Calculated properties

CdGa2Se4 (cadmium gallium selenide) (space group P-42m, No. 111), at the lattice parameters of CdGa2S4 by HSE06 hybrid DFT => calculated lowest direct band-gap energy E_dir 2.518 eV [observed: unstrained CdGa2Se4 (I-4): smallest direct gap 2.5 eV (photoconductivity)]
VIn3O4 (space group Imm2, No. 44) by HSE06 hybrid DFT => calculated lowest direct band-gap energy E_dir 1.777 eV, reciprocal of the direction-averaged inverse hole effective mass 0.360 mₑ